DFT results

According to LDA+U, monoclinic Mn2GeBr6 (#12) has a magnetic moment of 1.1 μB per atom. At the PBEsol+U level, rhombohedral CaCu3Si3GeO12 (#148) shows a magnetic moment of 0.1 μB per atom. At the GGA-PBEsol level, the (0001) hexagonal CrIr3 surface (#194) (8.5 Å film) shows a magnetic moment of 0.1 μB per atom. According to GGA-PBEsol, monoclinic MnFeB8 (#10) has a magnetic moment of 0.0 μB per atom. According to r²SCAN, EuH2 (Pnma) has a magnetic moment of 2.3 μB per atom. At the GGA-PBEsol level, cubic Fe5Si3 (#229) shows a magnetic moment of 0.5 μB per atom. As measured, Fe5Si3 (D8_8 (Mn5Si3 type), P63/mcm) has a saturation moment per atom of 0.606 μB (0 K). According to r²SCAN, orthorhombic Fe6GaGe (#38) has a magnetic moment of 1.8 μB per atom. At the mBEEF level, TiVO4 (P21/m) shows a magnetic moment of 0.2 μB per atom. According to r²SCAN, a (0001)-oriented film of TaCo2Ni (about 12 Å thick (on the ordered crystal's own axes)) has a magnetic moment of 0.3 μB per atom. According to LDA, the (10-10) surface of FeCo3Ni8 (P-31m) (11.0 Å film) has a magnetic moment of 1.1 μB per atom. At the GGA-PBEsol level, the (010) monoclinic RbCo3O6 surface (#12) (16.8 Å film) shows a magnetic moment of 0.3 μB per atom. At the rev-vdW-DF2 level, the (001) cubic Cr2Al3 surface (#213) (11.3 Å film) (remark: doubtful: the cells may be in different spin or electronic states, so their differences needn't come from the stated change) shows a magnetic moment of 0.0 μB per atom. At the r²SCAN level, the (11-20) surface of CoPd (P-6m2) (5.3 Å film) shows a magnetic moment of 1.2 μB per atom. According to r²SCAN, tetragonal Fe4Co3 (#139) has a magnetic moment of 2.4 μB per atom. According to r²SCAN, the (10-11) rhombohedral Fe2Co2Al surface (#166) (9.9 Å film) has a magnetic moment of 1.8 μB per atom. At the LDA level, the (100) orthorhombic Co2Pd2Ni3 surface (#44) (6.4 Å film) shows a magnetic moment of 0.9 μB per atom. According to r²SCAN, L12 Fe3Ga has a magnetic moment of 1.8 μB per atom. At the PBEsol+SOC level, the (0001) rhombohedral Ni2Se3 surface (#167) (5.2 Å film) shows a magnetic moment of 0.2 μB per atom. According to MS-PBEl, orthorhombic Ti3Ir2CoGa2Al (#38) has a magnetic moment of 0.0 μB per atom. At the GGA-PBEsol level, the (11-20) rhombohedral Co3PtPd surface (#160) (7.9 Å film) shows a magnetic moment of 1.3 μB per atom. According to LDA, the (101) tetragonal Fe2PtPdNi2 surface (#123) (5.1 Å film) has a magnetic moment of 1.3 μB per atom. At the LDA (VWN) level, cubic Ba2RuAlO6 (#225) (remark: not the ground state) shows a magnetic moment of 0.2 μB per atom. At the GGA-PBEsol level, the (110) tetragonal FeAuZn surface (#129) (8.3 Å film) shows a magnetic moment of 0.7 μB per atom. At the r2SCAN+rVV10 level, a free-standing 2D crystal of monoclinic Hf2VSnSe8 (#10) (1 layer) (remark: not the ground state) shows a magnetic moment of 0.1 μB per atom.